First-principles data

Task: estimate the r2SCAN result for Tl3Mn2ScSe6 (C2/m).
Answer: volume per atom 24.7 Å³ per atom